Simulation summary

With DFT (PBEsol), we obtain for Mn₃Co₄Pb (I4/mmm) (remark: without LO-TO splitting) a maximum zone-center phonon frequency (no LO-TO splitting) of 287 cm-1.
With OFR2, we obtain for ordered Mg₀.₇₅Hg₀.₂₅S₀.₅Te₀.₅ (P3m1) a volume per atom of 27.7 Å³/atom.
With HSE06 hybrid DFT, we obtain for Ga₂TaAsO₈ (Cmmm) (biaxially strained by -3.6% in the (010) plane) a volume per atom of 9.7 Å³/atom.
With HSE06 hybrid DFT, we obtain for NaLi₂Sb (Amm2) a CBM effective mass of 0.22 mₑ.
Calculations on zinc blende cadmium monoxide (at 3 gigapascals) with DFT (PBEsol) yield a mean κ_lat (T = 300 K) of 9.511 W/mK and a κl,avg (300 K, no isotope scattering) of 9.756 W/mK.
Calculations on ordered KTa₀.₅Nb₀.₅O₃ (Imm2) (biaxially strained by +1% in the (010) plane) with DFT (PBEsol) yield a frequency of the lowest Γ-point optical mode (negative values denote imaginary frequencies) of 121.1 cm-1, a mean electronic dielectric constant ε∞ of 5.355 and a polarization-averaged long-wavelength refractive index of 2.314. Measurements on KTa0.5Nb0.5O3 (alloy) find a refractive index of 2.275 (film, at 488 nm).
Calculations on Ca₂CdSO₆ (R-3) with DFT (PBEsol) yield a calculated lowest direct band-gap energy E_dir of 2.447 eV.
Calculations on CdSc₂O₄ (Fd-3m) with r2SCAN meta-GGA (remark: doubtful) yield a direction-averaged hole mass mh (harmonic mean) of 0.951 mₑ.
With DFT (PBEsol), we obtain for wurtzite cadmium(II) selenide (P6₃mc) a formation energy per atom of -0.56 eV per atom. In experiments on it, the formation enthalpy is -32.6 kcal/mol (300 K).
With PET-OMAD-S (machine-learned potential), we obtain for GaB₃As₃Bi (P3m1) a formation energy per atom of 0.28 eV per atom.
Calculations on chlorine azide (Cmc2₁) (at 8 gigapascals) with HISS yield a calculated lowest direct band-gap energy E_dir of 3.993 eV.
Calculations on TiRu2 (P-6m2) with DFT-LDA yield a volume per atom of 13.8 Å³/atom.
Calculations on ordered Ba₀.₅Ca₀.₅PdO₃ (Amm2) with SevenNet-l3i5+D3(BJ) (machine-learned potential) yield a G_VRH of 56.81 GPa, an E_Hill of 148.2 GPa, a Voigt-Reuss-Hill Poisson ratio ν_VRH of 0.304, a longitudinal wave velocity of the polycrystalline aggregate of 5.614 km/s, a transverse acoustic velocity vT in polycrystalline form of 2.977 km/s and a ΘD (elastic) of 425.7 K.
Calculations on Al2Ga3P3Se3 (Pm) with DFT (PBEsol) yield a formation energy per atom of -0.56 eV per atom.
Calculations on Si4C3Ge (P-43m) with DFT (PBEsol) (remark: without LO-TO splitting) yield a maximum zone-center phonon frequency (no LO-TO splitting) of 650 cm-1.
Calculations on Ru₃Rh₂Pt (P3m1) with HSE06 hybrid DFT yield a formation energy per atom of 0.06 eV per atom.
With r2SCAN+D4, we obtain for ordered ZnS₀.₇₅Se₀.₂₅ (Pmm2) a volume per atom of 20.1 Å³/atom.
With DFT-LDA, we obtain for SbGa₃P₃As (R3m) a formation energy per atom of -0.11 eV per atom.
With rSCAN, we obtain for rubidium dibromoiodate (P6₃/mmc) (remark: doubtful: it includes the strain energy of another functional's geometry) a formation energy per atom of -1.17 eV per atom.
With PET-OMAD-S (machine-learned potential), we obtain for Zr₂MgAl (Cmmm) a volume per atom of 19.9 Å³/atom.
Calculations on Pb₂MgS₃ (P-3m1) with PET-OMat-S (machine-learned potential) yield a single-crystal elastic constant C44 of 41.50 GPa, a Voigt-Reuss-Hill Poisson ratio ν_VRH of 0.280, a longitudinal wave velocity of the polycrystalline aggregate of 3.946 km/s, a transverse acoustic velocity vT in polycrystalline form of 2.182 km/s and a ΘD (elastic) of 251.4 K.
Calculations on Cd₃SSeTe (Imm2) (same cell size and shape as Hg₃SSeTe) with PET-OMat-S (machine-learned potential) (remark: without LO-TO splitting) yield a maximum zone-center phonon frequency (no LO-TO splitting) of 223 cm-1.
Calculations on CaAuF₅ (P-1) (biaxially strained by -0.5% in the (001) plane) with HSE06 hybrid DFT yield a calculated lowest direct band-gap energy E_dir of 4.646 eV.
With SCAN+rVV10, we obtain for Ba₂CdB₂O₆ (C2/m) a volume per atom of 13.4 Å³/atom.
Calculations on FeNiP (P-62m) (shear strain of +5.4% between the [11-20] and [0001] directions) with SevenNet-l3i5 (machine-learned potential) (remark: without LO-TO splitting) yield a maximum zone-center phonon frequency (no LO-TO splitting) of 420 cm-1.
With r2SCAN+rVV10, we obtain for TiMoPtCu (Pmmm) a formation energy per atom of -0.32 eV per atom.
With r2SCAN meta-GGA, we obtain for Ta₂Nb₃VN₆ (P-6m2) a formation energy per atom of -1.25 eV per atom.
Calculations on RbBrF2 (P63/mmc) with r2SCAN meta-GGA (remark: without LO-TO splitting) yield a maximum zone-center phonon frequency (no LO-TO splitting) of 504 cm-1.
Calculations on CaHSCl (P6₃mc) (same cell size and shape as SrHSCl) with DD-r2SCANH yield a calculated band-gap energy of 7.00 eV.
Calculations on RbK₂H₂F (I4/mmm) with DFT (PBEsol) yield a CBM effective mass of 0.85 mₑ.
Calculations on ordered SnZnS₀.₅Se₁.₅ (R3m) with r2SCAN+rVV10 yield a volume per atom of 27.6 Å³/atom.
Calculations on ZrSi2 (Cmcm) with PET-OMat-S (machine-learned potential) yield a frequency of the lowest Γ-point optical mode (negative values denote imaginary frequencies) of 148.9 cm-1.